DFT results

With PET-MAD-S 1.6 (machine-learned potential), we obtain for ordered Hf₀.₅Zr₀.₅O₂ [Pmmn] a cell volume per atom of 11.2 Å³/atom.
Calculations on Ge₂BiSbTe₅ [Cm] with DFT (r2SCAN) (remark: doubtful: the k-mesh, or the interpolation on it, may be too coarse) yield a cell volume per atom of 32.9 Å³/atom.
Calculations on AlGa₂P₃ [Cmc2₁] with GFN1-xTB (tight binding) yield a cell volume per atom of 22.1 Å³/atom.
Calculations on ordered CdS₀.₅Te₀.₅ [R3m] with DFT (LDA) yield a cell volume per atom of 28.8 Å³/atom.